Simulation summary

According to transition-state theory on rev-vdW-DF2//r2SCAN+rVV10 (no better than guessing on published processes), the initial uptake of (cyclopentadienyl)tris(dimethylamido)hafnium after the inhibitor acetylacetone (enol) (100 Pa; a layer with a one-molecule gap in each cell wherever it stays) on pair of bare Cu(111) and, as its reference, amorphous SiO2 with 4.1 OH/nm² (precursor at 10 Pa) (remark: this method missed its lab check on sticking probabilities; first steps on ideal surfaces, not a film's selectivity; one patch of a glass that a learned potential made; the slab has a lower form; this approach missed its lab check on selectivity; uptake on Cu(111) is rough) has a log10(R_Cu(111)/R_SiO2) for uptake at 150 °C of -1.6, a log10(R_Cu(111)/R_SiO2) for uptake at 250 °C of -2.5 and a log10(R_Cu(111)/R_SiO2) for uptake at 350 °C of -3.1.